Calculated properties

| formula | space group | case | theory | result |
|---|---|---|---|---|
| Si2C3 | C2/m | (001) surface, 4.2 Å film | PBEsol | mean nearest-neighbour distance 1.650 Å; extent of the slab's atomic coordinates along the surface normal 3.670 Å; minimum interatomic distance 1.388 Å |
| TiNbSi4 | F222, #22 | (110) surface, 4.1 Å thick | PBEsol | mean nearest-neighbour distance 2.479 Å; extent of the slab's atomic coordinates along the surface normal 2.665 Å; minimum interatomic distance 2.405 Å |
| NbRh | P4/mmm, #123 | (110) surface, 6.0 Å thick | r2SCAN | mean nearest-neighbour distance 2.729 Å; extent of the slab's atomic coordinates along the surface normal 3.875 Å; minimum interatomic distance 2.726 Å |
| indium metal (In) | I4/mmm, #139 | (101) surface, 8.3 Å thick | PBE | mean nearest-neighbour distance 3.295 Å; extent of the slab's atomic coordinates along the surface normal 5.496 Å |